{"compound": "CH3O adsorbed on N-terminated ε-TaN(10-11)", "method": "rev-vdW-DF2", "net Bader charge on the adsorbate [e]": -0.64, "work function change on adsorption (one adsorbate per 1.12 nm²) [eV]": -0.39, "highest harmonic wavenumber of the adsorbate [cm-1]": 3024}